Computed values

SiGe (#187), biaxially strained by -0.75% in the (101̄0) plane
functional: HSE06
calculated min. direct gap: 1.401 eV
ΔE vs. the undeformed cell: 1.661 meV atom⁻¹
direction-averaged in-plane stress σ_ip (positive for tension): -1.559 GPa